Q: What does r2SCAN+rVV10 give for CrB-type scandium monosilicide?
A: The bulk modulus is 109 GPa.

Q: What does HSE06 hybrid DFT give for CdIn4Sb4S in R3m?
A: The theoretical least direct gap is 0.28 eV.